orthorhombic MnFe5Ni6 (Cmmm, No. 65) / DFT-PBEsol / unit-cell edge length a 3.497 Å / b lattice parameter 10.51 Å / lattice constant c 7.062 Å / crystal density 8.783 g cm⁻³ / average nearest-neighbor distance ⟨dNN⟩ 2.462 Å
orthorhombic Hf4Pd4BiSb3 (Fmm2, No. 42) / rVV10 / formation energy from the elements -0.40 eV atom⁻¹